First-principles data

structurally distorted (100)-oriented cubic TaN with a bare surface, surface Ta atom (bonded to 5 N, and to 2 C of the adsorbate; 0.7 Å below the adsorbate-free surface's top heavy atom) beside intact adsorbed CoCp2, coverage 0.65 per nm² by RPBE ΔSCF on r2SCAN+rVV10 geometries (remark: its lab check passed, but had no case like this; the thin slab distorts; the surface is metastable, as it has a lower form; partly dissociated, with a bond stretched by over 18%; the slab is probably too thin, so it may be 0.4 eV off) → Ta 4f7/2 BE shift from the substrate signal -0.12 eV